rhombohedral Li₃Ni₃IO₈ (R-3m, #166)
functional: r²SCAN+U
magnitude of C_Q(Ni): 44.0 MHz
highest nuclear quadrupole resonance frequency of nickel: 22.0 MHz
electric field gradient (EFG) V_zz at iodine nuclei: 2.27 ×10²¹ V/m²
asymmetry parameter of the electric field gradient at I: 0.00
magnitude of C_Q(I): 37.8 MHz
highest nuclear quadrupole resonance frequency of iodine: 11.3 MHz

monoclinic Li₄ScSbO₆ (C2, #5)
functional: r2SCAN
magnitude of C_Q(Sb): 16.4 MHz
highest nuclear quadrupole resonance frequency of antimony: 4.55 MHz

SrGa2SnO6 (R-3)
functional: r2SCAN
magnitude of C_Q(Ga): 18.4 MHz
highest nuclear quadrupole resonance frequency of gallium: 9.18 MHz
electric field gradient (EFG) V_zz at tin nuclei: 7.35 ×10²¹ V/m²
asymmetry parameter of the electric field gradient at Sn: 0.00
electric field gradient (EFG) V_zz at oxygen nuclei: -3.74 ×10²¹ V/m²
asymmetry parameter of the electric field gradient at O: 0.48

rhombohedral SrCeAsP (R3m, #160)
functional: r²SCAN+rVV10
magnitude of C_Q(As): 11.3 MHz
highest nuclear quadrupole resonance frequency of arsenic: 5.63 MHz
electric field gradient (EFG) V_zz at phosphorus nuclei: 0.75 ×10²¹ V/m²
asymmetry parameter of the electric field gradient at P: 0.00